Simulation summary

Hf3S5Se, sheet by PBEsol → average electron effective mass 0.38 m₀
Zn4CdMgO6 (No. 156) by mBJ → average electron effective mass 0.49 m₀
Y2GaInN4 (No. 6) by r2SCAN → average electron effective mass 0.14 m₀
GaInSc2O6 (No. 146), -1.5% uniaxial strain along [1-100] by PBEsol → average electron effective mass 0.43 m₀
thortveitite-type V2Cd2O7, -3.6% biaxial strain in the (001) plane by r2SCAN (remark: doubtful) → average electron effective mass 1.73 m₀
Al2ScYN4 (No. 166) by PBE (remark: doubtful: the gap is so narrow that the bands may be inverted) → average electron effective mass 0.31 m₀
AlGa2Sc3N6 (No. 8), -0.8% biaxial strain in the (100) plane by PBE → average electron effective mass 0.33 m₀
Cu2GaAlTe4 (I-4) by PBE → average electron effective mass 0.06 m₀
Zn2MgCdSe4 (No. 111), +1.6% biaxial strain in the (110) plane by PBE+D3(BJ) → average electron effective mass 0.10 m₀
Ga3LuO6 (No. 8), +1.2% biaxial strain in the (010) plane by PBE+D3(BJ) → average electron effective mass 0.25 m₀
HfAl2BaO6 (No. 123), at 6 GPa by mBJ → average electron effective mass 0.68 m₀
double perovskite RuLa2LiO6 by PBE → average electron effective mass 1.52 m₀
ZrS2 (No. 14), -1.6% biaxial strain in the (010) plane by PBEsol → average electron effective mass 0.60 m₀
GaIn2ScO6 (No. 146), +1% biaxial strain in the (0001) plane by LDA → average electron effective mass 0.27 m₀
ordered InP0.75As0.25 (No. 160) by PBEsol (remark: doubtful: the gap is so narrow that the bands may be inverted) → average electron effective mass 0.02 m₀
AlGaIn2Se6 (No. 8) by LDA → average electron effective mass 0.15 m₀
sarcopside-type Ni3P2O8 by PBEsol (remark: doubtful) → average electron effective mass 5.44 m₀
Ga4ZnMgO8 (No. 216), +1.2% biaxial strain in the (110) plane by PBE → average electron effective mass 0.24 m₀
HfSiO4 (No. 119) by LDA → average electron effective mass 1.62 m₀
MgGeO3 ilmenite by PBE → average electron effective mass 0.34 m₀
In6P5As (C222), -2.4% biaxial strain in the (001) plane by r2SCAN+D3(BJ) → average electron effective mass 0.07 m₀
Zr5SnBa4O15 (No. 65) by PBEsol → average electron effective mass 0.90 m₀
ordered W0.5Mo0.5Te2 (No. 12) by TASK (remark: doubtful) → average electron effective mass 0.54 m₀
monoclinic NaOH (No. 11), +0.75% biaxial strain in the (010) plane by PW91 → average electron effective mass 0.48 m₀
Mo2SSeTe2 (Cm), +4.5% shear strain between [100] and [010] by rVV10 → average electron effective mass 0.74 m₀
PtS (No. 84) by PBE (remark: doubtful: the gap is so narrow that the bands may be inverted) → average electron effective mass 0.73 m₀
TiZr2HfO8 (No. 82), +1% uniaxial strain along [001] by PBE → average electron effective mass 2.84 m₀
ordered KCl0.75Br0.25 (No. 166) by PBE+D3 → average electron effective mass 0.44 m₀
YInN2 (P-3m1) by PBE → average electron effective mass 0.31 m₀
Al2Ga2CdMgO8 (No. 44), -1% uniaxial strain along [100] by r2SCAN → average electron effective mass 0.31 m₀
AlGaIn3P5 (No. 160) by LDA → average electron effective mass 0.11 m₀
TeBr2 (No. 136) by LDA → average electron effective mass 0.38 m₀